Relaxed structures from a DFT study of an O vacancy near the interface of amorphous Al2O3 on monolayer MoS2

They can include metastable forms and reference structures, such as a clean host or a free molecule. Learned potentials proposed many of the starting structures, and made any amorphous part.

A periodic cell (Al120H16Mo32O187S64), relaxed in HSE06+D3(BJ):
419
Lattice="12.6898 10.9897 0 -12.6898 10.9897 0 0 0 19.6064" pbc="T T T"
S 0.412 7.196 1.543
S 0.387 1.722 1.624
S 1.988 4.447 1.585
S -4.353 4.452 1.56
S -1.171 4.451 1.56
S -5.938 7.197 1.569
S -2.774 7.208 1.56
S 3.592 7.186 1.556
S 6.753 7.194 1.569
S -10.679 9.938 1.577
S -7.515 9.943 1.565
S -4.353 9.947 1.568
S -1.209 9.949 1.574
S 2.011 9.939 1.569
S 5.176 9.942 1.559
S 8.339 9.944 1.566
S 11.484 9.946 1.578
S -9.102 12.698 1.565
S -5.936 12.696 1.566
S -2.767 12.696 1.573
S 0.385 12.715 1.623
S 3.587 12.7 1.56
S 6.754 12.696 1.56
S 9.925 12.694 1.569
S -7.524 15.437 1.566
S -4.352 15.44 1.566
S -1.171 15.442 1.567
S 1.986 15.439 1.588
S 5.164 15.439 1.564
S -2.772 18.195 1.565
S 0.411 18.186 1.552
S 3.59 18.178 1.561
Mo -2.762 3.546 3.1
Mo 3.581 3.535 3.11
Mo 0.403 3.555 3.134
Mo -4.351 6.28 3.099
Mo -1.177 6.29 3.084
Mo 1.997 6.288 3.095
Mo 5.167 6.274 3.106
Mo -9.093 9.015 3.101
Mo -5.932 9.031 3.108
Mo -2.772 9.034 3.113
Mo 0.393 9.025 3.082
Mo 3.596 9.015 3.094
Mo 6.757 9.03 3.105
Mo 9.918 9.033 3.115
Mo -10.689 11.785 3.102
Mo -7.522 11.778 3.102
Mo -4.356 11.777 3.106
Mo -1.189 11.773 3.118
Mo 2.001 11.785 3.096
Mo 5.168 11.777 3.096
Mo 8.334 11.776 3.101
Mo 11.501 11.772 3.118
Mo -5.938 14.525 3.108
Mo -2.762 14.534 3.106
Mo 0.404 14.544 3.138
Mo 3.582 14.524 3.109
Mo 6.752 14.525 3.103
Mo -4.351 17.269 3.103
Mo -1.176 17.278 3.092
Mo 1.998 17.277 3.101
Mo 5.167 17.264 3.107
Mo 0.394 20.014 3.092
S -4.349 4.45 4.642
S -1.188 4.486 4.631
S -5.934 7.195 4.643
S -2.759 7.196 4.632
S 0.407 7.202 4.626
S 3.582 7.193 4.641
S 6.754 7.196 4.643
S -10.701 9.928 4.596
S -7.52 9.946 4.643
S -1.175 9.938 4.644
S 1.987 9.927 4.585
S 5.168 9.946 4.637
S -9.103 12.688 4.634
S -5.94 12.693 4.646
S -2.771 12.701 4.641
S 3.588 12.685 4.628
S 6.749 12.693 4.64
S 9.917 12.704 4.634
S -7.523 15.436 4.649
S -4.35 15.439 4.647
S 5.168 15.434 4.647
S -1.187 15.472 4.639
S -2.761 18.187 4.638
S 0.408 18.191 4.634
S 3.584 18.181 4.646
S -1.177 20.929 4.648
S 0.409 1.706 4.652
S 2.001 4.471 4.652
S -4.353 9.949 4.653
S 8.334 9.95 4.651
S 0.41 12.692 4.652
S 2.004 15.458 4.655
H -10.71 10.63 6.595
H 2.011 10.585 6.571
H -4.354 6.973 6.78
H -4.339 17.954 6.801
H 9.055 12.975 7.074
H -3.459 13.193 7.188
O -1.291 3.507 7.333
H -9.467 13.311 7.328
H 3.256 13.31 7.303
O 2.286 13.599 7.333
O 2.257 2.625 7.37
O 2.313 10.862 7.445
O -1.317 14.523 7.362
O -10.41 10.894 7.474
O -1.025 6.564 7.697
O -4.171 6.881 7.722
O -2.119 9.124 7.664
O -1.031 17.578 7.712
O -4.161 17.876 7.745
O -2.127 20.134 7.678
O -0.333 0.642 7.839
O -7.958 13.024 7.78
O 4.742 13.013 7.775
O 0.764 8.88 7.871
O -0.307 11.614 7.856
O 9.459 12.639 7.875
O -3.138 12.686 7.936
O 0.76 19.879 7.87
O -6.045 15.55 8.03
O 6.624 15.547 8.017
O 3.859 4.781 8.121
Al -0.667 4.879 8.128
O 1.086 5.333 8.069
O 3.836 15.756 8.126
Al -0.683 15.895 8.14
O 1.074 16.325 8.076
Al 1.347 1.309 8.238
Al -1.433 2.029 8.174
Al -2.445 7.533 8.191
Al -0.68 9.863 8.228
Al 1.392 12.268 8.192
Al -2.447 18.545 8.216
Al -0.679 20.861 8.23
Al 0.778 7.131 8.308
O 2.74 7.558 8.328
Al -1.297 13.07 8.28
Al 0.778 18.128 8.312
O 2.73 18.556 8.322
O -8.136 9.887 8.433
O 4.57 9.884 8.434
Al -7.436 14.59 8.41
Al 5.239 14.584 8.41
Al 2.205 4.044 8.489
Al -10.171 9.367 8.479
Al 2.526 9.354 8.482
Al 2.174 15.005 8.476
Al -5.575 6.068 8.611
O -7.086 7.123 8.591
O 5.624 7.128 8.601
Al -5.561 17.06 8.636
Al -7.524 11.595 8.692
Al 5.168 11.592 8.702
Al 3.968 6.404 8.783
Al 3.945 17.385 8.774
O -5.851 12.057 9.118
O 6.834 12.062 9.14
O 0.517 13.723 9.12
O 0.517 2.768 9.211
Al -7.171 8.717 9.372
Al 5.532 8.723 9.379
Al -4.138 12.391 9.383
Al 8.551 12.397 9.404
O -10.325 12.091 9.675
O 2.376 12.079 9.652
O -1.804 1.932 9.931
O -1.104 4.825 9.857
O -2.578 7.202 9.893
O -1.125 15.84 9.876
O -2.577 18.22 9.921
O 0.246 7.304 10.008
O -0.657 9.894 10.013
O -1.739 12.946 10.041
O 0.247 18.303 10.012
O -0.648 20.903 10.013
O 2.641 3.754 10.171
O -5.803 9.347 10.232
O 6.894 9.35 10.245
O -10.517 9.649 10.243
O 2.173 9.64 10.24
O -3.306 11.05 10.162
O 9.372 11.038 10.167
O -7.429 14.364 10.198
O 5.237 14.358 10.197
O 2.589 14.717 10.167
O -5.091 6.188 10.309
O -5.081 17.185 10.337
O 3.721 6.153 10.539
O -7.82 11.531 10.498
O 4.865 11.517 10.51
O 3.686 17.135 10.528
Al 1.559 13.326 10.632
O -4.659 13.567 10.619
O 8.031 13.573 10.631
Al 1.625 2.381 10.66
Al -0.89 3.272 10.678
Al -1.151 6.398 10.75
Al -1.415 11.279 10.828
Al 11.235 11.287 10.809
Al -6.474 12.905 10.848
Al -0.987 14.358 10.793
Al -1.151 17.418 10.784
O -8.035 8.553 10.896
O 4.657 8.566 10.895
Al 0.592 8.841 10.905
Al -9.548 11.131 10.949
Al 6.214 12.91 10.857
Al 0.592 19.838 10.905
Al 3.127 11.13 10.953
Al 4.016 4.441 11.114
Al -4.446 10.105 11.057
Al 8.235 10.114 11.081
Al 3.97 15.418 11.1
Al -3.749 7.135 11.307
Al -3.755 18.159 11.332
O 0.162 0.953 11.383
O 0.244 11.868 11.385
Al 3.43 7.555 11.637
Al 3.423 18.533 11.636
Al -7.045 9.943 11.735
Al 5.633 9.968 11.73
O 0.511 3.257 11.839
Al -5.854 5.61 11.779
O -3.518 8.833 11.816
O 9.169 8.857 11.847
O 0.463 14.218 11.827
Al -5.824 16.612 11.818
O -2.119 3.535 12.02
O -5.62 11.159 11.978
O 7.066 11.182 11.981
O -2.439 6.235 12.1
O 1.771 7.926 12.134
O -10.065 12.661 12.149
O 2.615 12.66 12.146
Al -3.86 14.086 12.059
Al 8.854 14.12 12.057
O -2.182 14.592 12.111
O -2.448 17.263 12.13
O 1.768 18.921 12.137
O -0.114 5.702 12.248
O -0.128 16.696 12.248
O 5.356 4.947 12.286
O -0.624 8.418 12.311
O 5.316 15.948 12.268
O -0.63 19.409 12.301
O 3.912 10.347 12.422
O -8.763 10.352 12.415
O -2.015 10.823 12.491
O 10.663 10.843 12.489
O 2.895 4.384 12.645
O -6.767 13.277 12.606
O 5.888 13.274 12.613
O 2.856 15.376 12.633
O -4.975 4.319 12.667
O -4.941 6.792 12.725
O -4.913 15.319 12.709
O 7.763 6.803 12.76
Al 0.765 1.556 12.911
Al 0.78 12.515 12.92
Al -2.138 9.102 12.989
Al -2.122 20.119 13.015
Al 1.015 4.44 13.095
Al -1.727 4.941 13.079
Al 0.47 7.169 13.124
Al 0.974 15.423 13.076
Al 0.464 18.157 13.117
O -6.471 9.017 13.171
O 6.221 9.041 13.164
O -3.846 12.766 13.182
O 8.841 12.799 13.19
Al -1.845 15.995 13.206
O 4.027 7.133 13.314
O 4.007 18.118 13.318
Al -5.588 12.225 13.597
Al 7.101 12.25 13.598
Al -9.478 13.708 13.618
Al 3.194 13.709 13.606
Al -2.348 12.024 13.703
Al 10.338 12.05 13.695
Al -6.578 14.803 13.689
Al 6.089 14.807 13.666
O -11.266 11.037 13.78
O 1.433 11.025 13.809
Al -9.531 10.843 13.857
Al 3.167 10.843 13.87
Al 3.399 5.599 14.008
Al 3.374 16.581 14.002
O -0.675 1.561 14.076
O 1.487 2.868 14.134
Al -4.566 5.717 14.079
O 1.571 5.886 14.129
Al -7.774 8.404 14.146
Al 4.927 8.415 14.141
O -0.674 12.533 14.067
O 1.464 13.857 14.121
Al -4.477 16.682 14.086
O 1.542 16.861 14.137
O -0.495 4.355 14.3
O -3.038 4.792 14.287
O -0.536 15.341 14.299
O -3.201 8.65 14.439
O 9.483 8.656 14.447
O 4.364 3.884 14.475
O 4.338 14.88 14.459
O -8.936 12.295 14.648
O -0.593 18.152 14.644
O -0.582 7.159 14.655
Al -5.189 9.139 14.734
Al 7.5 9.158 14.718
O 3.746 12.305 14.652
O -5.727 10.897 14.777
O 6.965 10.916 14.773
O -5.794 13.589 14.799
O 6.886 13.614 14.799
O -6.07 16.235 14.775
O 6.567 16.241 14.781
O -9.018 9.51 14.912
O 3.685 9.513 14.924
O -0.96 9.765 14.932
O -0.961 20.748 14.887
Al -12.418 10.958 15.087
Al 0.28 10.95 15.112
O -2.908 11.419 15.199
O 9.795 11.423 15.194
Al -0.089 2.84 15.377
Al -0.104 13.824 15.371
O -6.654 8.248 15.474
O 6.052 8.247 15.462
Al 0.082 16.637 15.639
Al 0.066 5.651 15.652
O -4.205 6.567 15.68
Al -2.544 7.135 15.726
O -4.151 17.512 15.697
Al -2.504 18.119 15.68
O 3.657 5.859 15.8
O 3.64 16.848 15.797
Al -2.779 15.367 15.902
Al -2.765 4.351 16.01
Al -0.139 8.383 15.985
Al -2.636 9.802 16.005
Al 10.044 9.794 15.997
Al -0.135 19.379 15.971
O 0.515 1.301 16.247
O -1.877 2.822 16.213
Al 4.446 4.332 16.238
O 1.169 9.628 16.203
O -1.894 13.822 16.161
Al 4.446 15.326 16.218
O 1.162 20.626 16.176
O 0.511 12.295 16.254
O -1.658 16.651 16.339
O -1.671 5.677 16.375
O -4.425 9.619 16.397
O 8.258 9.629 16.391
Al -8.588 12.429 16.395
Al 4.1 12.438 16.397
O 0.689 4.122 16.467
Al -9.797 9.534 16.486
Al 2.902 9.535 16.497
O 0.692 15.107 16.452
Al -5.559 16.488 16.547
Al -5.576 5.512 16.56
O 0.98 7.005 16.603
Al -5.601 11.007 16.615
Al 7.086 11.017 16.61
Al -5.643 13.735 16.555
Al 7.043 13.748 16.559
O 0.979 18.002 16.589
Al -2.83 12.401 16.651
Al 9.868 12.383 16.658
O -4.322 15.103 16.706
O -1.778 19.334 16.733
O 3.379 3.017 16.806
O -4.336 4.137 16.755
O -1.788 8.345 16.754
O 3.38 14.016 16.804
O -6.935 12.299 16.858
O 5.755 12.307 16.86
O -6.749 15.073 17.022
O 5.928 15.08 17.023
Al 2.653 6.619 17.09
Al 5.603 8.073 17.149
O -4.516 12.424 17.122
O 8.178 12.434 17.113
Al 2.646 17.611 17.091
Al -7.101 8.077 17.16
O -9.666 11.196 17.186
O 3.026 11.202 17.19
O -9.038 8.145 17.291
O 3.662 8.14 17.292
O -2.104 11.008 17.459
O 10.583 10.984 17.457
Al 1.99 3.829 17.596
O 6.358 6.645 17.621
O -6.349 6.651 17.639
Al 1.987 14.824 17.591
O -6.714 9.779 17.673
O 5.974 9.779 17.662
Al -11.312 11.787 17.668
Al 1.379 11.792 17.673
H -1.338 10.882 18.041
H 11.352 10.851 18.037
O 2.639 5.295 18.184
O 2.614 16.294 18.191
H -7.205 10.209 18.376
H 5.483 10.201 18.37
O 1.555 2.371 18.548
O 1.554 13.368 18.547
O -12.337 10.841 18.668
O 0.354 10.86 18.687
H 0.607 10.055 19.131
H 0.633 21.083 19.19
H 1.034 2.378 19.366
H 1.037 13.377 19.368
